Simulation summary

Formula, Symmetry, Functional, Remark, Incompressibility [GPa], lab value
Ta6WB7, "C2/m, monoclinic", MACE-MPA-0 (machine-learned potential), -, 335, -
In5GaSb6, "P-4m2, tetragonal", PET-MAD-S 1.6+D3(BJ) (machine-learned potential), -, 45, -
CoPt3Ni2, P2/m, PET-OMat-S (machine-learned potential), -, 194, -
GeVCSn, "P3m1, trigonal", PET-OMat-S (machine-learned potential), not the ground state, 67, -
Mg4VN4, "P-43m, cubic", PET-OMat-S (machine-learned potential), -, 126, -
Co2PtNi, "Pmmm, orthorhombic", PET-OMat-S (machine-learned potential), -, 180, -
LiPSe2, "C2/m, monoclinic", WC, -, 27, -
titanium mononitride, -, PBE+rVV10L, -, 287, bulk modulus = 318 GPa (rock-salt)